Task: estimate the r2SCAN result for the yttrium indium sulfide Y3InS6 (space group #36).
Answer: B_0 67 GPa

Task: estimate the r2SCAN result for PrAuIn intermetallic (space group #189).
Answer: B_0 83 GPa

Q: What does r2SCAN+U give for Ba3Fe2TiO8 (space group Ama2)?
A: The B_0 is 109 GPa.

Q: What does r2SCAN give for PtSnO4 (space group I41md)?
A: The B_0 is 228 GPa.

Task: estimate the PBEsol result for La10Sn4O3 (space group I4/mmm).
Answer: B_0 71 GPa

Task: estimate the r2SCAN+rVV10 result for Ag2Te2S (space group #12).
Answer: B_0 52 GPa

Q: What does r2SCAN+rVV10 give for CsIn5S8 (space group C2/m)?
A: The B_0 is 49 GPa.

Task: estimate the r2SCAN result for YSc2 intermetallic (space group #166).
Answer: B_0 48 GPa

Task: estimate the PBEsol result for the iron gallium silicide Fe5Ga2Si (space group #166).
Answer: B_0 202 GPa

In the lab, CoFe2O4 (Fd-3m) shows a bulk modulus of 185.7 GPa.
Task: estimate the r2SCAN+U result for spinel CoFe2O4 (space group Fd-3m).
Answer: B_0 183 GPa

Task: estimate the r2SCAN+rVV10 result for the calcium ruthenium germanide Ca2RuGe2 (space group #12).
Answer: B_0 68 GPa

Q: What does PBEsol give for the barium silver oxide BaAgO2 (space group #123)?
A: The B_0 is 98 GPa.

Q: What does r2SCAN+U give for Ca2FeAlO5 (space group Ima2)?
A: The B_0 is 142 GPa.

Q: What does r2SCAN+rVV10 give for SrCaZn2 intermetallic (space group #26)?
A: The B_0 is 31 GPa.

Q: What does r2SCAN+U give for trirutile cobalt tantalate?
A: The B_0 is 207 GPa.

Task: estimate the r2SCAN+rVV10 result for BaAl2Sb2O7 (space group #155).
Answer: B_0 64 GPa